Simulation summary

With revPBE, we obtain for a free-standing 2D crystal of PtZrS2Se2 (uniaxially strained in-plane by +3%, normal to a shortest lattice vector) (remark: doubtful) an electron affinity of 4.72 eV.